Calculated properties

Calculations on atomic Ir adsorbed on Ir(111) precovered with 3.9 I per nm² (1.03 nm² cell) with rev-vdW-DF2 yield a shortest Ir(adsorbate)–Ir(surface) bond length of 2.50 angstrom.